| Compound | System | Theory | Remark | Solution energy of nitrogen for host + HF + NH3 → N-doped host + H2O [eV per N] | Doping-induced shift in the vacuum-level offset (high-E_vac side minus low-E_vac side, as assigned before doping) [eV] |
|---|---|---|---|---|---|
| substrate-free Hf0.5Zr0.5O2 film 6 cation layers thick, cut parallel to the (001) plane of the monoclinic P21/c crystal | Hf and Zr in alternate planes, 2×1 cell, bare, doped with 1 N for O and 1 F for O per 53 Å² cell, dopants in the outermost cation layer at the face with the lower vacuum level before doping | r²SCAN on r²SCAN+rVV10 geometries | not checked against measurements | 0.975 | 0.12 |